Computed values

[transition-state theory on rev-vdW-DF2//r²SCAN+rVV10] clean (100) surface of TiN, reaction [C5H7O2]* + MoOF4 → F* + [C5H7O2]MoOF3* at a full inhibitor layer of acetylacetone (enol) (bound by Hacac → C5H7O2* + ½ H2; 3.4 per nm²), 1.78 nm² cell, gas at 10 Pa (remark: not checked against measurements; each molecule is taken to wait as the bound ion; its electronic state is in doubt; the adsorbed precursor is ionized, so this holds only at about one per cell; the product can fall back, so it assumes a further step that takes 1 s; with estimated vibrations): log10 of the net rate per site in s⁻¹ at 250 °C, ignoring competing reactions = -10.4, log10 of the net rate per site in s⁻¹ at 400 °C, ignoring competing reactions = -10.7, log10 of the net rate per site in s⁻¹ at 550 °C, ignoring competing reactions = -11.3
[rev-vdW-DF2 on r²SCAN+rVV10 geometries] hydrogenated amorphous silicon carbonitride (SiCN:H) with 21% H (modelled as Si46N32C26H28), one He atom, at one cell's bottleneck, in a ring of 10 Si, 6 C and 4 N atoms, centred 1.73 Å from the nearest atom of the undisturbed glass, closest contact He to H 1.93 Å (remark: not checked against measurements; the glass is a bond-switching model): bottleneck energy of the easiest permeation path through the glass, relative to the permeant in vacuum = 0.22 eV, overall diffusion barrier along the optimal minimum-energy path (MEP) through the glass, referenced to the lowest-energy site = 0.26 eV
[PBEsol on HSE06 geometries] monoclinic HfO2 (P21/c), W on Hf's site, charge 0, spin 1, about C1 symmetry, nucleus: W with 7 O at 2.02 to 2.19 Å, part of the defect and with the most spin (remark: transition-metal guests' couplings missed their lab check; the orbital term is left out, and may be large; the isotropic part lacks core polarization): anisotropic ¹⁸³W hyperfine coupling constant b (A∥ = a + 2b) = 9.73 MHz
[r²SCAN+rVV10] clean (0001) surface of ruthenium, reaction Ru(EtCp)(NC4H4) → Ru(EtCp)* + NC4H4* (Ru(EtCp)(NC4H4) = (ethylcyclopentadienyl)(pyrrolyl)ruthenium) at a full inhibitor layer of bis(dimethylamino)dimethylsilane (bound by SiMe2(NMe2)2 → SiC6H17N2* + ½ H2; 1.9 per nm²), less one molecule per cell,, 1.57 nm² cell (remark: an unconfirmed saddle): interatomic distance between the reacting ruthenium and nitrogen atoms at the transition state = 2.15 Å, shortest reacting Ru–C bond distance in the transition-state structure, of 5 = 2.28 Å, maximum reacting Ru-C separation at the transition state among 5 = 3.26 Å, Ru–Ru distance at the reaction center in the transition-state structure = 3.36 Å
[LAK on r²SCAN geometries] In-Ga-Zn oxide (amorphous, 2:1:1 metal atomic ratio), Zn atom (neighbours O at 1.92, 1.95, 2.06 and 2.07 Å; H at 1.90 Å; nearest metal Zn at 3.04 Å; 1.9 Å from the defect) at interstitial H (charge 0; as H on metal; nearest metals Zn at 1.8 Å, Zn at 1.9 Å, In at 2.0 Å, Zn at 2.4 Å and Ga at 3.2 Å) (remark: a learned potential made the glass; the isotropic part lacks core polarization; this form is never the stable one in HSE06): A_iso(⁶⁷Zn) = -16.2 MHz, smallest-magnitude ⁶⁷Zn A-tensor principal component = -8.6 MHz, principal value of A(⁶⁷Zn) with the second-largest magnitude = -15.9 MHz, largest-magnitude principal component of the zinc-67 hyperfine interaction = -24.0 MHz
[scalar-relativistic LDA] isolated neutral Zn–Rh diatomic system, lowest electronic state found, relative to the separate atoms (remark: not checked against measurements): pair interaction energy at an interatomic distance of 0.7 Å = 595.6 eV, pair interaction energy at an interatomic distance of 0.8 Å = 352.2 eV, pair interaction energy at an interatomic distance of 0.9 Å = 216.7 eV, pair interaction energy at an interatomic distance of 1 Å = 135.1 eV, pair interaction energy at an interatomic distance of 1.1 Å = 84.37 eV, pair interaction energy at an interatomic distance of 1.2 Å = 52.60 eV
[harmonic transition-state theory on r²SCAN+rVV10//rev-vdW-DF2] reaction Ni(iPr-amd)2* → Ni(CH3CH(CH2)NC(CH3)NCH(CH3)CH3)(iPr-amd)* + H* on Al/Ni-terminated NiAl(110) precovered with 21.9 Ni per nm², 1.64 nm² cell, iPr-amd: N,N'-diisopropylacetamidinate (remark: the same calculation in rev-vdW-DF2 missed its lab check on clean surfaces' barriers; the barrier may be far too high, as the path may not begin at the reactant's lowest pose; may include the slab's own magnetism; may be too fast, as any rise to the separated fragments isn't counted): log10 of the fraction of gas-phase collisions with the surface that lead to reaction at 300 °C = 0.0
[dielectric-dependent range-separated hybrid r²SCAN] Ag substituting for Mo in free-standing monolayer 2H-MoS2 (remark: such values missed their lab check): (0/1+) thermodynamic transition level above the valence band edge = 0.78 eV, (0/1+) thermodynamic transition level below the conduction band edge = 1.97 eV, ε(+1/0) − E_vac = -5.88 eV, (1-/0) thermodynamic transition level above the valence band edge = 1.74 eV, (1-/0) thermodynamic transition level below the conduction band edge = 1.01 eV, ε(0/-1) − E_vac = -4.92 eV